When an O vacancy near the interface of orthorhombic HfO2(100) on amorphous SiO2 (5.7 Å into the amorphous SiO2 from interface 1, at a site bonded to 2 Si) is calculated with HSE06 (remark: one site in one model; a metastable level; includes a wider rearrangement of the stack; not converged with the cell's size; this method missed its lab check; includes rebonding), the ε_vert(-1 → 0) − E_VBM(orthorhombic HfO2) is 1.01 eV, the energy gained by relaxing the defect in charge state 0 from the geometry of charge state -1 is 4.58 eV and the ΔQ between the relaxed geometries of charge states 0 and -1 is 21.2 amu^½ Å.